Calculated properties

GGA-PBEsol predicts that the Pb_Ag defect (next to 6 Ag, 2 Ba and 4 Zn) in BaAg₇Zn₅ (space group Cm) (1 out of 14) has a density of states N(E) averaged over approximately EF ± 0.4 eV of 0.350 states/eV per atom.
r²SCAN predicts that the Ga_Co defect in L21 Co₂FeAl (1 out of 16) has a density of states N(E) averaged over approximately EF ± 0.4 eV of 0.343 states/eV per atom, a spin polarization ratio near the Fermi energy of 2.86 %, a net spin magnetization integrated over the cell of 40.52 μ_B and a largest single-site spin moment (m_max) of 2.995 μ_B.
HSE gives a neutral Pt-on-Ge antisite (9-fold site) in Ca2PtGe2 (space group C2/m) (30-atom cell) a density of states N(E) averaged over approximately EF ± 0.4 eV of 0.330 states/eV per atom.
HSE predicts that the neutral Vac_Sc defect (14-fold site) in Sc₄O (space group Pm3̄m) (supercell of 35 atoms) has a density of states N(E) averaged over approximately EF ± 0.4 eV of 0.964 states/eV per atom.
GGA-PBEsol predicts that the neutral Vac_Ni defect in YNi₂In (space group P6₃/mmc) (supercell of 32 atoms) has a density of states N(E) averaged over approximately EF ± 0.4 eV of 0.693 states/eV per atom.
GGA-PBEsol gives ordered Ni₂Cu₂Al₀.₅In₂.₅ (space group Amm2) a density of states N(E) averaged over approximately EF ± 0.4 eV of 0.396 states/eV per atom and a formation energy referenced to the I4mm phases of Ni₂Cu₂Al₃ and Ni₂Cu₂In₃ of 20.58 meV per atom.
GGA-PBEsol predicts that the neutral Vac_Fe defect in Ta₃Fe (space group Pm3̄n) (supercell of 32 atoms) has a density of states N(E) averaged over approximately EF ± 0.4 eV of 0.795 states/eV per atom.
MVS predicts that Ta₄AlC₃ MAX phase has a density of states N(E) averaged over approximately EF ± 0.4 eV of 0.307 states/eV per atom.
PBEsol+SOC predicts that the Y_U defect in UAsSb (space group P4/nmm) (1 out of 8) has a density of states N(E) averaged over approximately EF ± 0.4 eV of 1.345 states/eV per atom, a net spin magnetization integrated over the cell of 1.725 μ_B, a largest single-site spin moment (m_max) of 1.324 μ_B and a max. abs. orbital moment on a single atom of 2.130 μ_B.
HSE12s predicts that the Co_Mn defect in L12 MnPt₃ (1 out of 8) (remark: doubtful: the run may have ended in a false, metastable or unconverged electronic or spin state) has a density of states N(E) averaged over approximately EF ± 0.4 eV of 0.466 states/eV per atom, a spin polarization ratio near the Fermi energy of 0.70 % and a net spin magnetization integrated over the cell of 41.21 μ_B.
HSE predicts that Nb₃WSeTe₇ (space group Cm) has a density of states N(E) averaged over approximately EF ± 0.4 eV of 0.499 states/eV per atom.
optB88-vdW predicts that LaTi2Ir2 (space group I4/mmm) has a density of states N(E) averaged over approximately EF ± 0.4 eV of 0.882 states/eV per atom.
r2SCAN+SOC predicts that the O_P defect (next to 3 Hf and 3 Ti) in ordered Hf₁.₅Ti₀.₅BiP (space group P3m1) (O doping level: 12.5%) has a density of states N(E) averaged over approximately EF ± 0.4 eV of 0.353 states/eV per atom.
mTASK predicts that the neutral Vac_Ir defect in IrGe₄ (space group C2/c) (supercell of 30 atoms) (remark: doubtful: the cells may differ in a second way, such as a distortion that only some of them made, so their differences needn't come from the stated change) has a density of states N(E) averaged over approximately EF ± 0.4 eV of 0.249 states/eV per atom.
r2SCAN+SOC predicts that ordered YAs₀.₅Sb₀.₅ (space group R3̄m) has a density of states N(E) averaged over approximately EF ± 0.4 eV of 0.122 states/eV per atom.
GGA-PBEsol predicts that a neutral Pd vacancy in Ca3Pd4Al4 (space group I-42m) (33-atom cell) has a density of states N(E) averaged over approximately EF ± 0.4 eV of 0.466 states/eV per atom.
GGA-PBEsol gives the Zr_Th defect in Th₂Al₂C₃ (space group Pnnm) (1 out of 8) a density of states N(E) averaged over approximately EF ± 0.4 eV of 0.173 states/eV per atom.
r2SCAN+rVV10 gives Co substituting for Pt in Mg2LaPt2 (space group I4/mmm) (1 in 10) a density of states N(E) averaged over approximately EF ± 0.4 eV of 0.491 states/eV per atom.
GGA-PBEsol predicts that the Co_Pd defect in Fe₃PtPdNi₃ (space group P4mm) (1 out of 4) has a density of states N(E) averaged over approximately EF ± 0.4 eV of 1.002 states/eV per atom, a spin polarization ratio near the Fermi energy of -38.87 %, a net spin magnetization integrated over the cell of 44.64 μ_B and a largest single-site spin moment (m_max) of 2.873 μ_B.
N12 gives Al substituting for Ge (site 1 of 3) in Ti3Nb3Ge4 (space group C2) (1 in 12) a density of states N(E) averaged over approximately EF ± 0.4 eV of 0.512 states/eV per atom.
HSE predicts that the neutral Mg_Y defect in MgY₂AlN (space group P4/mmm) (supercell of 40 atoms) has a density of states N(E) averaged over approximately EF ± 0.4 eV of 0.164 states/eV per atom.
r2SCAN-L gives the neutral Ag_Ta defect in Ta₂AgAl₃ (space group P6₃/mmc) (supercell of 36 atoms) a density of states N(E) averaged over approximately EF ± 0.4 eV of 0.332 states/eV per atom.
GFN1-xTB (tight binding) predicts that the Bi_S defect (site 3 of 4) in Nb₂MoReS₈ (space group Imm2) (1 out of 16) (remark: doubtful: the average over energy may be far from the value at the Fermi level itself, and can even change the other way) has a density of states N(E) averaged over approximately EF ± 0.4 eV of 0.791 states/eV per atom.
OFR2 gives Al substituting for B (site 3 of 4) in FeCo2NiB4 (space group Pm) (1 in 16) a density of states N(E) averaged over approximately EF ± 0.4 eV of 0.379 states/eV per atom.
r2SCAN+rVV10 predicts that Zr2Ni3Ir (space group R-3m) has a density of states N(E) averaged over approximately EF ± 0.4 eV of 0.903 states/eV per atom.
HSE predicts that Sn substituting for In in Yb3InC (space group Pm-3m) (1 in 8) has a density of states N(E) averaged over approximately EF ± 0.4 eV of 1.220 states/eV per atom.
r2SCAN+rVV10+SOC predicts that the In_Sn defect in YNiSn (space group P31m) (1 out of 9) has a density of states N(E) averaged over approximately EF ± 0.4 eV of 0.468 states/eV per atom.
r²SCAN gives the neutral Vac_Ru defect in LaRu₂GeP (space group I4mm) (supercell of 25 atoms) a density of states N(E) averaged over approximately EF ± 0.4 eV of 0.457 states/eV per atom.
GGA-PBEsol gives the Ag_Ir defect in MoCr₄Ir (space group F4̄3m) (1 out of 4) a density of states N(E) averaged over approximately EF ± 0.4 eV of 0.936 states/eV per atom.
HSE gives the Zr_Y defect in YScAg₄ (space group P4/mmm) (1 out of 4) a density of states N(E) averaged over approximately EF ± 0.4 eV of 0.329 states/eV per atom.
HSE predicts that the Re_Ir defect in rutile-type iridium oxide (1 out of 8) has a density of states N(E) averaged over approximately EF ± 0.4 eV of 0.124 states/eV per atom and a largest single-site spin moment (m_max) of 0.849 μ_B.
GGA-PBEsol gives the neutral Vac_Cr defect (site 1 of 2) in Sn₂Cr₃Se₈ (space group C2/m) (supercell of 26 atoms) a density of states N(E) averaged over approximately EF ± 0.4 eV of 0.502 states/eV per atom, a spin polarization ratio near the Fermi energy of 41.81 %, a net spin magnetization integrated over the cell of 12.72 μ_B and a largest single-site spin moment (m_max) of 2.745 μ_B.